First-principles data

[rev-vdW-DF2] PtLaI (space group P-3m1, no. 164), +2.25% (0001) biaxial strain: calculated band gap = 0.9 eV
[rVV10] TaMoS2Se2 (space group P-6m2, no. 187): calculated band gap = 0.0 eV